Calculated properties

amorphous InGaZnO4 (cooled at 3 K/ps), Zn atom (bonded to 4 O; 3.34 Å from the defect) at an O vacancy holding two H (charge 0; as two H on metals; the missing O was bonded to 3 In and 1 Zn; nearest metals Zn at 1.9 Å, In at 2.2 Å, In at 2.2 Å, In at 2.3 Å and Ga at 3.1 Å); HSE06 on r²SCAN geometries (remark: such values missed their lab check; a learned potential made the glass); ⁶⁷Zn NMR quadrupolar coupling parameter C_Q: 16.1 MHz